Computed values

Ba$_{2}$LaTaO$_{6}$ in R$\bar{3}$, No. 148, at a pressure of 4 GPa by GGA-PBE -> volume 16 Å³ per atom
NbNiAl2 in I-4m2, -1% uniaxial strain along [100] by WC -> density of states within about 0.2 eV of the Fermi level 0.866 states/eV per atom, mean Fermi velocity 2.863 10⁵ m/s
Pb$_{2}$ZrSnO$_{6}$ in Pmm2, No. 25 by GGA-PBE -> hole mass (harmonic mean over directions) 0.669 m_e
cubic strontium fluoride in Fm$\bar{3}$m, No. 225 by DFT-LDA -> lowest optical phonon at the zone centre (negative if imaginary) 240.5 cm⁻¹, mean electronic relative permittivity 2.327 [measured: electronic permittivity = 2.08 (square of refractive index, labelled sodium D line)]